Compound	Case	Theory	Remark	r(Al–Cl) (newly formed bond, product) [Å]
hydroxylated α-Al2O3(1-102), with 4.1 terminal OH and 4.1 bridging OH per nm²	etch step *Al + *OH + HCl(g) + H2O(g) → *Al-Cl + H2O(g) + H2O(g) (HCl turning OH into H2O, with H2O as the proton's relay), 1.22 nm² cell	r2SCAN+rVV10	the path is probably at a poor site	2.24